When the (11-20) HfSiC2 surface in R3m, no. 160 (4.9 Å film) is calculated with PBEsol, the electron affinity is 3.7 eV. When the (010) surface of Sr3P4 in Fdd2 (4.3 Å film) is calculated with PBEsol, the electron affinity is 1.9 eV. We ran LAK on the (0001) surface of beta-Sn3N4 in P63/m (5.2 Å film) and found that its electron affinity is 5.7 eV. When the (11-20) ordered In0.5Al0.5As0.5Sb0.5 surface in R3m, no. 160 (8.6 Å film) is calculated with revPBE+D3, the electron affinity is 3.7 eV. When the (11-20) ordered Ge0.25Si0.75 surface in R3m, no. 160 (5.8 Å film, hydrogen-capped) is calculated with HSE06@PBE, the electron affinity is 3.0 eV. When the (0001) hexagonal lanthanum chloride surface (4.4 Å film) is calculated with HSE06, the electron affinity is 2.7 eV. As measured, ZnTe (cubic, F-43m) has an electron affinity of 3.5 eV. When the (110) zinc telluride surface (8.7 Å film) is calculated with PBE0@PBE, the electron affinity is 2.9 eV. We ran LDA on the (001) calcium carbide surface in I4/mmm, no. 139 (15.8 Å film) and found that its electron affinity is 4.8 eV.